Calculated properties

The (10-10) surface plane of Nb₂C (niobium hemicarbide) [P-3m1] (film 10.8 angstroms in thickness) was studied in PBEsol, where its nearest-neighbor distance averaged over all atoms equals 2.145 Å, its extent of the slab's atomic coordinates along the surface normal equals 9.383 Å and its shortest interatomic distance d_min equals 2.089 Å. a Be₂GaTi₃(10-10) slab [P-3m1] (film 3.7 angstroms in thickness) was studied in PBEsol, where its nearest-neighbor distance averaged over all atoms equals 2.397 Å, its extent of the slab's atomic coordinates along the surface normal equals 2.434 Å and its shortest interatomic distance d_min equals 2.347 Å. a PtPd₃Ni₂Si₃(010) slab [Amm2] (film 21.1 angstroms in thickness) was studied in PBEsol, where its nearest-neighbor distance averaged over all atoms equals 2.344 Å, its extent of the slab's atomic coordinates along the surface normal equals 19.92 Å and its shortest interatomic distance d_min equals 2.269 Å. Within PBEsol, the (11-20) surface of CdHgSTe [R3m] (6.6 Å film) is found to have a nearest-neighbor distance averaged over all atoms of 2.564 Å, an extent of the slab's atomic coordinates along the surface normal of 5.020 Å and a shortest interatomic distance d_min of 2.462 Å.